Task: estimate the r²SCAN+U result for Mo2Gd2O7 in I41/a.
Answer: formation energy -2.91 eV atom⁻¹

Task: estimate the r²SCAN+rVV10 result for BiPbK in Pnma.
Answer: incompressibility 22 GPa

Task: estimate the r2SCAN result for Be5NiB in P4/mmm.
Answer: average volume per atom 8.1 A^3/atom

Q: What does HSEsol give for stannite copper zinc silicon sulfide in I-42m?
A: The total magnetic moment per atom is 0.00 μB/atom.